Computed values

compound; symmetry; case; experiment; functional; remark; result
trigonal TaSn₄S₈Se₂; P3m1; -; -; rev-vdW-DF2; -; electronic DOS in a window of about ±0.4 eV centered on the Fermi energy 0.188 states/eV per atom
rhombohedral Nb₅Ga₂C₃; R3̄m; -; -; MACE-MPA-0 (machine-learned potential); without LO-TO splitting; maximum zone-center phonon frequency (no LO-TO splitting) 563 1/cm
CuWO3F2; P21/m; at 4 GPa; -; r²SCAN; -; net magnetic moment μ 0.14 Bohr magnetons per atom
cubic Ta₃Os; Pm3̄n; +1.5% uniaxial strain along [110]; -; MACE-MPA-0 (machine-learned potential); -; volume per atom 16.9 A^3/atom
cubic Rb₃RhH₆; Fm3̄m; -; -; r²SCAN; -; formation enthalpy -0.40 eV/atom
tetragonal Fe₂NiSi; P4/mmm; -; -; MS1; -; computed E_g 0.00 eV
trigonal NaAg₂LaP₂; P3̄m1; -; -; PET-OMAD-S (machine-learned potential); -; bulk modulus B_0 48 GPa
RuIr4Ni5; P3m1; -; -; PBEsol; -; volume per atom 12.5 A^3/atom
monoclinic Sr₃WS₆; C2/m; -; -; HSE06; -; "length of lattice vector a 11.92 Å; unit cell dimension b 7.066 Å; lattice parameter c 7.197 Å; theoretical density 4.147 g/cm³; nearest-neighbor distance averaged over all atoms 2.548 Å; interaxial angle β in the conventional cell 122.4 °"
tetragonal ordered Al₀.₈Ga₀.₂Sb; I4̄; -; Al0.8Ga0.2Sb (alloy, F-43m): band gap = 1.49 eV (300 K, cast ingot, p-type 8.6e17 to 2.8e18 cm-3, optical); PBEsol; -; computed E_g (direct) 1.146 eV
hexagonal ordered InSe₀.₅S₀.₅; P6̄m2; -; -; r2SCAN+D3(BJ); -; "length of lattice vector a 3.946 Å; lattice parameter c 16.64 Å; theoretical density 5.042 g/cm³; nearest-neighbor distance averaged over all atoms 2.583 Å; distance from indium to the closest atom in its first coordination shell 2.540 Å; first-shell In bond distance (max.) 2.794 Å"
rhombohedral Ga₇P₂As₄Sb; R3m; -; -; HSE06; -; volume per atom 23.0 A^3/atom
tetragonal YSc₂Pd₃; P4/mmm; -; -; SCAN; doubtful: it includes the strain energy of another functional's geometry; formation enthalpy -1.00 eV/atom
ScCo2Ga; Cmcm; -; ScCo2Ga (Fm-3m): saturation moment per atom = 0.125 μB (at 4.2 or 5 K); HSE06; -; net magnetic moment μ 0.52 Bohr magnetons per atom
Fr2HfCl6; P-3m1; -; -; HSE06; -; computed E_g (direct) 5.641 eV
trigonal HgInTeI; P3m1; -1.6% biaxial strain in the (0001) plane; -; HSE06+D3; -; m_e* 0.15 m_e
tetragonal InAlPSb; P4̄m2; -; -; PBEsol; -; computed E_g (direct) 0.275 eV
orthorhombic VOF₂; Imm2; spins parallel; -; r2SCAN+D3(BJ); -; net magnetic moment μ 0.25 Bohr magnetons per atom
orthorhombic RuCo₄Ag₃; Pmmm; -; -; r²SCAN; -; "electronic DOS in a window of about ±0.2 eV centered on the Fermi energy 0.587 states/eV per atom; spin polarization ratio near the Fermi energy -50.50 %; maximum site-projected spin moment 2.065 μB"
hexagonal LuAu₂; P6/mmm; -; -; PBEsol; -; lowest Γ-point phonon frequency excluding acoustic modes (imaginary reported as negative) 49.97 1/cm
monoclinic Pb₅HgSe₆; C2/m; -1.5% biaxial strain in the (001) plane; -; PBEsol; -; volume per atom 27.2 A^3/atom
tetragonal Co₈Ga; I4/mmm; -; -; r²SCAN; -; volume per atom 11.1 A^3/atom
monoclinic InGaTeS; Pm; Pm order with 100% unlike pairs; -; HSE06+D3; -; volume per atom 28.9 A^3/atom
Pd4NiAuSn2; Pmmm; -; -; PBEsol; -; electronic DOS in a window of about ±0.2 eV centered on the Fermi energy 0.457 states/eV per atom